DFT results

- 3C-SiC (F-43m), B on Si's site next to P on Si's site, 3C polytype, charge 0, Cs symmetry: RPBE at r2SCAN's lattice mean distance from P to 4 C neighbours (for the defect's P) 1.832 Å, mean distance from B to 3 C neighbours (for the defect's B) 1.747 Å